Computed values

- tetragonal Y<sub>3</sub>Ru<sub>2</sub>Ga [P4/mmm, No. 123]: r2SCAN energy of formation -0.48 eV per atom
- CaSnTe2 [P4/mmm]: PET-MAD-S 1.6 (machine-learned potential) energy of formation -1.10 eV per atom
- Mg2Zn3S4Te [R3m]: BLYP+D3 energy of formation -1.12 eV per atom
- Cs2KAlCl6 [Fm-3m, No. 225]: TPSS energy of formation -1.90 eV per atom
- monoclinic NaSr<sub>2</sub>LaSe<sub>4</sub> [P2/m, No. 10]: PBEsol+D3 energy of formation -2.01 eV per atom
- monoclinic Mg<sub>2</sub>CaI<sub>6</sub> [C2/m, No. 12]: LDA energy of formation -1.60 eV per atom
- Tl2SbBi [I-42d]: mBEEF energy of formation 0.04 eV per atom
- ScPdAgZn [F-43m]: MACE-MPA-0 (machine-learned potential) energy of formation -0.49 eV per atom